First-principles data

## Cu$_{4}$Hf$_{3}$Si$_{4}$ (C2/m, #12), indium substituting for silicon (InSi) (3-fold site), substituted fraction x = 1/12
r2SCAN results
average DOS within approximately ±0.4 eV of the Fermi level: 0.362 states/eV per atom

## AlMnScS$_{4}$ (Imma, #74), neutral scandium-site vacancy (VSc), 28-atom supercell, referenced to the pure elements
SCAN+rVV10 results
remark: doubtful: it includes the strain energy of another functional's geometry
energy of formation: 7.3 eV

## AgAuMg$_{2}$, (110) slab, roughly 9 Å in thickness, outermost Ag sites occupied by Cu
rev-vdW-DF2 results
remark: doubtful
average DOS within approximately ±0.2 eV of the Fermi level: 0.346 states/eV per atom

## AgYSSe (P2$_{1}$, #4)
PET-MAD-S 1.6 (machine-learned potential) results
modulus of rigidity (Hill average): 29.79 GPa
Young's modulus E in the Hill approximation: 77.05 GPa
Poisson's ratio ν$_{H}$ in the Hill approximation: 0.293
longitudinal wave velocity of the polycrystalline aggregate: 4.302 km/s
transverse sound velocity v$_{t}$ of the polycrystalline aggregate: 2.326 km/s
θ$_{D}$ from elastic constants: 270.9 K

## AlMn$_{3}$V$_{2}$ (P4/mmm, #123), rhenium substituting for manganese (Re$_\text{Mn}$) (next to 6 Mn and 8 V), substituted fraction x = 1/12
PBEsol results
average DOS within approximately ±0.4 eV of the Fermi level: 0.810 states/eV per atom
spin polarisation near the Fermi level: -45.37 %
net spin magnetisation per cell: 6.525 μ_B
highest spin moment of any atom: 1.044 μ_B

## Mo$_{3}$WSe$_{6}$Te$_{2}$ (Imm2, #44), neutral tungsten-on-tellurium antisite defect (WTe), 24-atom supercell, referenced to the pure elements
PET-MAD-S 1.6 (machine-learned potential) results
remark: doubtful: it includes the strain energy of another functional's geometry
energy of formation: 4.6 eV

## c-Zr$_{3}$N$_{4}$
DD-RSH-CAM results
theoretical largest E$_{g}$ near the Fermi energy: 1.547 eV
theoretical HOMO-LUMO gap: 1.547 eV
experiment: band gap = 1.6 eV (cubic Th3P4 type, direct; spectroscopy combined with theory, soft X-ray spectroscopy)

## Zn$_{3}$Cd$_{4}$MgO$_{8}$ (P3m1, #156), neutral interstitial oxygen (O$_\text{i}$), 48-atom supercell
r2SCAN results
largest displacement magnitude among host-lattice atoms: 0.966 Å

## MoWTa$_{2}$P$_{4}$ (P-6m2, #187)
SevenNet-0 (machine-learned potential) results
heat of formation: -0.7 eV atom⁻¹

## FeScSi (P4/nmm, #129)
TPSS results
average DOS within approximately ±0.4 eV of the Fermi level: 0.745 states/eV per atom

## La4Ni3O8 (I4/mmm), As substituting for Ni (site 2 of 2), 1 in 6
LDA results
average DOS within approximately ±0.4 eV of the Fermi level: 0.398 states/eV per atom
spin polarisation near the Fermi level: -15.58 %
net spin magnetisation per cell: 1.293 μ_B
highest spin moment of any atom: 0.466 μ_B

## ZnRuNi$_{5}$Hf (Amm2, #38)
MACE-MPA-0 (machine-learned potential) results
transverse sound velocity v$_{t}$ of the polycrystalline aggregate: 2.325 km/s
θ$_{D}$ from elastic constants: 332.9 K

## Al$_{3}$Co$_{2}$Nb(110) surface (P4/mmm, #123), 4.0 Å thick layer
HSE06 results
remark: doubtful: it includes the strain energy of another functional's geometry
E$_{surf}$: 2.2 J/m2

## K$_{5}$H$_{3}$F$_{2}$(100) surface (C2/m, #12), 11.1 Å thick layer
PBEsol+D3 results
E$_{surf}$: 0.6 J/m2

## Ti$_{6}$CSb$_{2}$(111) surface (Fm-3m, #225), 14.3 Å thick layer
r2SCAN results
average DOS within approximately ±0.2 eV of the Fermi level: 0.951 states/eV per atom

## Co$_{2}$MgB$_{2}$ (I4/mmm, #139)
PBEsol results
average DOS within approximately ±0.2 eV of the Fermi level: 0.296 states/eV per atom

## A15 V3Pt (Pm-3n)
r²SCAN+SOC results
average DOS within approximately ±0.4 eV of the Fermi level: 1.133 states/eV per atom

## Ga8P6AsSb (Amm2)
N12-SX results
theoretical largest E$_{g}$ near the Fermi energy: 1.715 eV
theoretical HOMO-LUMO gap: 1.715 eV

## NiCo$_{2}$HfSi$_{5}$ (P3m1, #156), gallium substituting for silicon (GaSi) (site 5 of 5), substituted fraction x = 1/20
r²SCAN+rVV10 results
ΔE$_{sub}$: 0.3 eV

## Al$_{3}$GaSb$_{4}$ (Amm2, #38), neutral antimony-site vacancy (VSb) (next to 2 Al and 2 Ga), 32-atom supercell, referenced to the pure elements
HSE06 results
remark: doubtful: it includes the strain energy of another functional's geometry
energy of formation: 3.8 eV

## Zn2VO4 (Imma)
N12 results
theoretical HOMO-LUMO gap: 0.036 eV

## MoTaC$_{2}$ (P-3m1, #164), boron substituting for carbon (BC), substituted fraction x = 1/18
r2SCAN results
average DOS within approximately ±0.4 eV of the Fermi level: 0.577 states/eV per atom

## Si$_{6}$C (R3m, #160), germanium substituting for carbon (GeC) (site 1 of 2), substituted fraction x = 1/8
PBEsol results
average DOS within approximately ±0.4 eV of the Fermi level: 0.100 states/eV per atom

## CuCs$_{3}$FrBr$_{3}$ (Amm2, #38)
DD-r²SCANH results
theoretical band gap E$_{g}$: 3.8 eV

## YPd2ZnGa2 (P-3m1), (11-20) surface, 6.4 Å film
HSE06 results
remark: doubtful
average DOS within approximately ±0.2 eV of the Fermi level: 0.424 states/eV per atom

## PdLa$_{4}$PS$_{2}$ (P2/m, #10)
HSE06 results
theoretical band gap E$_{g}$: 0.0 eV

## MAX-phase GaNb$_{2}$C
PBEsol results
atomic volume: 14 A^3/atom

## stillwellite-type BaBAsO$_{5}$, neutral oxygen-site vacancy (VO) (next to 1 As), 24-atom supercell, referenced to the pure elements
MACE-MPA-0 (machine-learned potential) results
energy of formation: 2.1 eV

## GeS$_{2}$ (Fdd2, #43), bismuth substituting for sulfur (BiS) (site 2 of 3), substituted fraction x = 1/24
HSE06 results
remark: doubtful
theoretical largest E$_{g}$ near the Fermi energy: 1.409 eV
experiment: undoped GeS2 (amorphous): optical gap = 3.07 eV (298 K, Tauc gap)

## AgCo$_{3}$(11-20) surface (P-6m2, #187), 3.9 Å thick layer
PBEsol results
average DOS within approximately ±0.2 eV of the Fermi level: 0.951 states/eV per atom
spin polarisation near the Fermi level: -66.24 %
highest spin moment of any atom: 1.942 μ_B

## SbSe$_{2}$ (R-3m, #166), isolated sheet, 1-layer-thick film
rVV10 results
heat of formation: 0.0 eV atom⁻¹

## Ni$_{2}$PdCo$_{3}$(110) surface (P4/mmm, #123), 5.3 Å thick layer
PBEsol results
average DOS within approximately ±0.2 eV of the Fermi level: 1.602 states/eV per atom
spin polarisation near the Fermi level: -78.92 %
highest spin moment of any atom: 2.007 μ_B